We ran r2SCAN+U on Mn2CoKO6 in P-31m (temperature: 300) (remark: without scattering by spins) and found that its lattice thermal conductivity in its best direction at 300 K by the Boltzmann equation in r2SCAN+U is 35.44 W/(m K), its mean lattice thermal conductivity with one isotope of each element at 300 K by the Boltzmann equation in r2SCAN+U is 24.37 W/(m K), its lattice thermal conductivity along a at 300 K by the Boltzmann equation in r2SCAN+U is 35.44 W/(m K), its lattice thermal conductivity along b at 300 K by the Boltzmann equation in r2SCAN+U is 35.44 W/(m K) and its lattice thermal conductivity along c at 300 K by the Boltzmann equation in r2SCAN+U is 2.02 W/(m K).
When ordered Cd0.5Zn0.5NiPtO4 in C2221 (temperature: 300, grain: 50) is calculated with r2SCAN+U (remark: without scattering by spins), the lattice thermal conductivity in its best direction at 300 K by the Boltzmann equation in r2SCAN+U is 12.83 W/(m K), the mean lattice thermal conductivity with one isotope of each element at 300 K by the Boltzmann equation in r2SCAN+U is 12.62 W/(m K), the lattice thermal conductivity along a at 300 K by the Boltzmann equation in r2SCAN+U is 12.65 W/(m K), the lattice thermal conductivity along b at 300 K by the Boltzmann equation in r2SCAN+U is 11.89 W/(m K) and the lattice thermal conductivity along c at 300 K by the Boltzmann equation in r2SCAN+U is 12.83 W/(m K).
When CrLu2SbO7 in C2/c (temperature: 300) is calculated with r2SCAN+U (remark: without scattering by spins), the lattice thermal conductivity in its best direction at 300 K by the Boltzmann equation in r2SCAN+U is 2.65 W/(m K), the mean lattice thermal conductivity with one isotope of each element at 300 K by the Boltzmann equation in r2SCAN+U is 2.42 W/(m K), the lattice thermal conductivity along a at 300 K by the Boltzmann equation in r2SCAN+U is 2.30 W/(m K), the lattice thermal conductivity along b at 300 K by the Boltzmann equation in r2SCAN+U is 2.32 W/(m K) and the lattice thermal conductivity along c at 300 K by the Boltzmann equation in r2SCAN+U is 2.62 W/(m K).
When MnBeO2 in I-42d (temperature: 300, grain: 20) is calculated with r2SCAN+U (remark: without scattering by spins), the lattice thermal conductivity in its best direction at 300 K by the Boltzmann equation in r2SCAN+U is 24.42 W/(m K), the mean lattice thermal conductivity with one isotope of each element at 300 K by the Boltzmann equation in r2SCAN+U is 22.85 W/(m K), the lattice thermal conductivity along a at 300 K by the Boltzmann equation in r2SCAN+U is 24.42 W/(m K), the lattice thermal conductivity along b at 300 K by the Boltzmann equation in r2SCAN+U is 24.42 W/(m K) and the lattice thermal conductivity along c at 300 K by the Boltzmann equation in r2SCAN+U is 19.66 W/(m K).
We ran r2SCAN+U on NpCdO4 in Cmmm (temperature: 300) (remark: without scattering by spins) and found that its lattice thermal conductivity in its best direction at 300 K by the Boltzmann equation in r2SCAN+U is 13.66 W/(m K), its mean lattice thermal conductivity with one isotope of each element at 300 K by the Boltzmann equation in r2SCAN+U is 9.22 W/(m K), its lattice thermal conductivity along a at 300 K by the Boltzmann equation in r2SCAN+U is 5.93 W/(m K), its lattice thermal conductivity along b at 300 K by the Boltzmann equation in r2SCAN+U is 7.93 W/(m K) and its lattice thermal conductivity along c at 300 K by the Boltzmann equation in r2SCAN+U is 13.66 W/(m K).
When Mo2MgO7 in P21/c (temperature: 300) is calculated with r2SCAN+U, the lattice thermal conductivity in its best direction at 300 K by the Boltzmann equation in r2SCAN+U is 1.33 W/(m K), the mean lattice thermal conductivity with one isotope of each element at 300 K by the Boltzmann equation in r2SCAN+U is 1.08 W/(m K), the share of the heat-carrying phonons' scattering that is by four-phonon collisions at 300 K by the Boltzmann equation in r2SCAN+U is 39.9 %, the free path beyond which half of the heat is carried at 300 K by the Boltzmann equation in r2SCAN+U is 1.8 nm, the lattice thermal conductivity along a at 300 K by the Boltzmann equation in r2SCAN+U is 1.33 W/(m K) and the lattice thermal conductivity along b at 300 K by the Boltzmann equation in r2SCAN+U is 1.20 W/(m K).
We ran r2SCAN+U on NiMgO2 in R-3m (temperature: 300, grain: 20) (remark: without scattering by spins) and found that its lattice thermal conductivity in its best direction at 300 K by the Boltzmann equation in r2SCAN+U is 26.82 W/(m K), its mean lattice thermal conductivity with one isotope of each element at 300 K by the Boltzmann equation in r2SCAN+U is 26.67 W/(m K), its lattice thermal conductivity along a at 300 K by the Boltzmann equation in r2SCAN+U is 26.82 W/(m K), its lattice thermal conductivity along b at 300 K by the Boltzmann equation in r2SCAN+U is 26.82 W/(m K) and its lattice thermal conductivity along c at 300 K by the Boltzmann equation in r2SCAN+U is 21.78 W/(m K).
When Cu2Pb8O9 in P1 (temperature: 300) is calculated with r2SCAN+U, the lattice thermal conductivity in its best direction at 300 K by the Boltzmann equation in r2SCAN+U is 1.03 W/(m K), the mean lattice thermal conductivity with one isotope of each element at 300 K by the Boltzmann equation in r2SCAN+U is 0.68 W/(m K), the share of the heat-carrying phonons' scattering that is by four-phonon collisions at 300 K by the Boltzmann equation in r2SCAN+U is 16.3 %, the free path beyond which half of the heat is carried at 300 K by the Boltzmann equation in r2SCAN+U is 10.2 nm, the lattice thermal conductivity along a at 300 K by the Boltzmann equation in r2SCAN+U is 1.02 W/(m K) and the lattice thermal conductivity along b at 300 K by the Boltzmann equation in r2SCAN+U is 0.32 W/(m K).
We ran r2SCAN+U on GeVO3 in R-3 (temperature: 300) (remark: without scattering by spins) and found that its lattice thermal conductivity in its best direction at 300 K by the Boltzmann equation in r2SCAN+U is 23.96 W/(m K), its mean lattice thermal conductivity with one isotope of each element at 300 K by the Boltzmann equation in r2SCAN+U is 23.79 W/(m K), its lattice thermal conductivity along a at 300 K by the Boltzmann equation in r2SCAN+U is 23.96 W/(m K), its lattice thermal conductivity along b at 300 K by the Boltzmann equation in r2SCAN+U is 23.96 W/(m K) and its lattice thermal conductivity along c at 300 K by the Boltzmann equation in r2SCAN+U is 22.31 W/(m K).
We ran r2SCAN+U on Cu3CsO2 in P-3m1 (temperature: 300) and found that its lattice thermal conductivity in its best direction at 300 K by the Boltzmann equation in r2SCAN+U is 1.60 W/(m K), its mean lattice thermal conductivity with one isotope of each element at 300 K by the Boltzmann equation in r2SCAN+U is 1.24 W/(m K), its share of the heat-carrying phonons' scattering that is by four-phonon collisions at 300 K by the Boltzmann equation in r2SCAN+U is 20.1 %, its free path beyond which half of the heat is carried at 300 K by the Boltzmann equation in r2SCAN+U is 3.1 nm, its lattice thermal conductivity along a at 300 K by the Boltzmann equation in r2SCAN+U is 1.60 W/(m K) and its lattice thermal conductivity along b at 300 K by the Boltzmann equation in r2SCAN+U is 1.60 W/(m K).
We ran r2SCAN+U on CuKO2 in Immm (temperature: 300) and found that its lattice thermal conductivity in its best direction at 300 K by the Boltzmann equation in r2SCAN+U is 12.51 W/(m K), its mean lattice thermal conductivity with one isotope of each element at 300 K by the Boltzmann equation in r2SCAN+U is 5.99 W/(m K), its share of the heat-carrying phonons' scattering that is by four-phonon collisions at 300 K by the Boltzmann equation in r2SCAN+U is 14.2 %, its free path beyond which half of the heat is carried at 300 K by the Boltzmann equation in r2SCAN+U is 7.6 nm, its lattice thermal conductivity along a at 300 K by the Boltzmann equation in r2SCAN+U is 2.07 W/(m K) and its lattice thermal conductivity along b at 300 K by the Boltzmann equation in r2SCAN+U is 3.19 W/(m K).
We ran r2SCAN+U on NiTiB2O6 in R-3 (temperature: 300) (remark: without scattering by spins) and found that its lattice thermal conductivity in its best direction at 300 K by the Boltzmann equation in r2SCAN+U is 14.91 W/(m K), its mean lattice thermal conductivity with one isotope of each element at 300 K by the Boltzmann equation in r2SCAN+U is 14.27 W/(m K), its lattice thermal conductivity along a at 300 K by the Boltzmann equation in r2SCAN+U is 14.91 W/(m K), its lattice thermal conductivity along b at 300 K by the Boltzmann equation in r2SCAN+U is 14.91 W/(m K) and its lattice thermal conductivity along c at 300 K by the Boltzmann equation in r2SCAN+U is 12.01 W/(m K).
We ran r2SCAN+U on NiGe(BO3)2 in R-3 (temperature: 300) (remark: without scattering by spins) and found that its lattice thermal conductivity in its best direction at 300 K by the Boltzmann equation in r2SCAN+U is 23.25 W/(m K), its mean lattice thermal conductivity with one isotope of each element at 300 K by the Boltzmann equation in r2SCAN+U is 21.96 W/(m K), its lattice thermal conductivity along a at 300 K by the Boltzmann equation in r2SCAN+U is 23.25 W/(m K), its lattice thermal conductivity along b at 300 K by the Boltzmann equation in r2SCAN+U is 23.25 W/(m K) and its lattice thermal conductivity along c at 300 K by the Boltzmann equation in r2SCAN+U is 17.09 W/(m K).
We ran r2SCAN+U on TiAg2O3 in P-1 (temperature: 300) and found that its lattice thermal conductivity in its best direction at 300 K by the Boltzmann equation in r2SCAN+U is 1.06 W/(m K), its mean lattice thermal conductivity with one isotope of each element at 300 K by the Boltzmann equation in r2SCAN+U is 0.85 W/(m K), its share of the heat-carrying phonons' scattering that is by four-phonon collisions at 300 K by the Boltzmann equation in r2SCAN+U is 19.3 %, its free path beyond which half of the heat is carried at 300 K by the Boltzmann equation in r2SCAN+U is 0.8 nm, its lattice thermal conductivity along a at 300 K by the Boltzmann equation in r2SCAN+U is 0.83 W/(m K) and its lattice thermal conductivity along b at 300 K by the Boltzmann equation in r2SCAN+U is 0.62 W/(m K).
We ran r2SCAN+U on Cd2NiO4 in P4122 (temperature: 300, grain: 20) and found that its lattice thermal conductivity in its best direction at 300 K by the Boltzmann equation in r2SCAN+U is 4.22 W/(m K), its mean lattice thermal conductivity with one isotope of each element at 300 K by the Boltzmann equation in r2SCAN+U is 4.09 W/(m K), its share of the heat-carrying phonons' scattering that is by four-phonon collisions at 300 K by the Boltzmann equation in r2SCAN+U is 9.7 %, its free path beyond which half of the heat is carried at 300 K by the Boltzmann equation in r2SCAN+U is 65.5 nm, its lattice thermal conductivity along a at 300 K by the Boltzmann equation in r2SCAN+U is 3.97 W/(m K) and its lattice thermal conductivity along b at 300 K by the Boltzmann equation in r2SCAN+U is 3.97 W/(m K).
When Ta3TiCu3O11 in R-3c (temperature: 300) is calculated with r2SCAN+U, the lattice thermal conductivity in its best direction at 300 K by the Boltzmann equation in r2SCAN+U is 1.93 W/(m K), the mean lattice thermal conductivity with one isotope of each element at 300 K by the Boltzmann equation in r2SCAN+U is 1.73 W/(m K), the share of the heat-carrying phonons' scattering that is by four-phonon collisions at 300 K by the Boltzmann equation in r2SCAN+U is 20.3 %, the free path beyond which half of the heat is carried at 300 K by the Boltzmann equation in r2SCAN+U is 2.1 nm, the lattice thermal conductivity along a at 300 K by the Boltzmann equation in r2SCAN+U is 1.61 W/(m K) and the lattice thermal conductivity along b at 300 K by the Boltzmann equation in r2SCAN+U is 1.61 W/(m K).
When WOF2 in I4/m (temperature: 300) is calculated with r2SCAN+U (remark: without scattering by spins), the lattice thermal conductivity in its best direction at 300 K by the Boltzmann equation in r2SCAN+U is 11.47 W/(m K), the mean lattice thermal conductivity with one isotope of each element at 300 K by the Boltzmann equation in r2SCAN+U is 8.96 W/(m K), the lattice thermal conductivity along a at 300 K by the Boltzmann equation in r2SCAN+U is 7.65 W/(m K), the lattice thermal conductivity along b at 300 K by the Boltzmann equation in r2SCAN+U is 7.65 W/(m K) and the lattice thermal conductivity along c at 300 K by the Boltzmann equation in r2SCAN+U is 11.47 W/(m K).
We ran r2SCAN+U on Cu2BaO4 in Fmmm (temperature: 300) and found that its lattice thermal conductivity in its best direction at 300 K by the Boltzmann equation in r2SCAN+U is 30.51 W/(m K), its mean lattice thermal conductivity with one isotope of each element at 300 K by the Boltzmann equation in r2SCAN+U is 13.69 W/(m K), its share of the heat-carrying phonons' scattering that is by four-phonon collisions at 300 K by the Boltzmann equation in r2SCAN+U is 11.0 %, its free path beyond which half of the heat is carried at 300 K by the Boltzmann equation in r2SCAN+U is 17.8 nm, its lattice thermal conductivity along a at 300 K by the Boltzmann equation in r2SCAN+U is 4.23 W/(m K) and its lattice thermal conductivity along b at 300 K by the Boltzmann equation in r2SCAN+U is 5.74 W/(m K).
When MoZnO2 in P42/mmc (temperature: 300) is calculated with r2SCAN+U (remark: without scattering by spins), the lattice thermal conductivity in its best direction at 300 K by the Boltzmann equation in r2SCAN+U is 18.90 W/(m K), the mean lattice thermal conductivity with one isotope of each element at 300 K by the Boltzmann equation in r2SCAN+U is 20.13 W/(m K), the lattice thermal conductivity along a at 300 K by the Boltzmann equation in r2SCAN+U is 18.90 W/(m K), the lattice thermal conductivity along b at 300 K by the Boltzmann equation in r2SCAN+U is 18.90 W/(m K) and the lattice thermal conductivity along c at 300 K by the Boltzmann equation in r2SCAN+U is 18.61 W/(m K).
We ran r2SCAN+U on FeMgF4 in Cmmm (temperature: 300) (remark: without scattering by spins) and found that its lattice thermal conductivity in its best direction at 300 K by the Boltzmann equation in r2SCAN+U is 11.96 W/(m K), its mean lattice thermal conductivity with one isotope of each element at 300 K by the Boltzmann equation in r2SCAN+U is 9.76 W/(m K), its lattice thermal conductivity along a at 300 K by the Boltzmann equation in r2SCAN+U is 8.18 W/(m K), its lattice thermal conductivity along b at 300 K by the Boltzmann equation in r2SCAN+U is 9.04 W/(m K) and its lattice thermal conductivity along c at 300 K by the Boltzmann equation in r2SCAN+U is 11.96 W/(m K).
We ran r2SCAN+U on WSr3O6 in Pnma (temperature: 300) and found that its lattice thermal conductivity in its best direction at 300 K by the Boltzmann equation in r2SCAN+U is 1.45 W/(m K), its mean lattice thermal conductivity with one isotope of each element at 300 K by the Boltzmann equation in r2SCAN+U is 1.40 W/(m K), its share of the heat-carrying phonons' scattering that is by four-phonon collisions at 300 K by the Boltzmann equation in r2SCAN+U is 9.1 %, its free path beyond which half of the heat is carried at 300 K by the Boltzmann equation in r2SCAN+U is 17.3 nm, its lattice thermal conductivity along a at 300 K by the Boltzmann equation in r2SCAN+U is 1.35 W/(m K) and its lattice thermal conductivity along b at 300 K by the Boltzmann equation in r2SCAN+U is 1.45 W/(m K).
We ran r2SCAN+U+rVV10 on TiZr2Cl6 in P63/m (temperature: 300, grain: 20) (remark: without scattering by spins) and found that its lattice thermal conductivity in its best direction at 300 K by the Boltzmann equation in r2SCAN+U is 16.35 W/(m K), its mean lattice thermal conductivity with one isotope of each element at 300 K by the Boltzmann equation in r2SCAN+U is 11.72 W/(m K), its lattice thermal conductivity along a at 300 K by the Boltzmann equation in r2SCAN+U is 16.35 W/(m K), its lattice thermal conductivity along b at 300 K by the Boltzmann equation in r2SCAN+U is 16.35 W/(m K) and its lattice thermal conductivity along c at 300 K by the Boltzmann equation in r2SCAN+U is 1.32 W/(m K).
When MnMg3O4 in R-3m (temperature: 300) is calculated with r2SCAN+U (remark: without scattering by spins), the lattice thermal conductivity in its best direction at 300 K by the Boltzmann equation in r2SCAN+U is 18.58 W/(m K), the mean lattice thermal conductivity with one isotope of each element at 300 K by the Boltzmann equation in r2SCAN+U is 17.09 W/(m K), the lattice thermal conductivity along a at 300 K by the Boltzmann equation in r2SCAN+U is 18.58 W/(m K), the lattice thermal conductivity along b at 300 K by the Boltzmann equation in r2SCAN+U is 18.58 W/(m K) and the lattice thermal conductivity along c at 300 K by the Boltzmann equation in r2SCAN+U is 12.01 W/(m K).
We ran r2SCAN+U on CuNaO2 in C2/m (temperature: 300) and found that its lattice thermal conductivity in its best direction at 300 K by the Boltzmann equation in r2SCAN+U is 41.12 W/(m K), its mean lattice thermal conductivity with one isotope of each element at 300 K by the Boltzmann equation in r2SCAN+U is 19.14 W/(m K), its share of the heat-carrying phonons' scattering that is by four-phonon collisions at 300 K by the Boltzmann equation in r2SCAN+U is 14.0 %, its free path beyond which half of the heat is carried at 300 K by the Boltzmann equation in r2SCAN+U is 25.7 nm, its lattice thermal conductivity along a at 300 K by the Boltzmann equation in r2SCAN+U is 6.06 W/(m K) and its lattice thermal conductivity along b at 300 K by the Boltzmann equation in r2SCAN+U is 41.12 W/(m K).